{"compound": "Sc3Ti2Si3", "space_group": "P6_3/mcm", "method": "DFT (r2SCAN)", "formation enthalpy [eV per atom]": -0.79}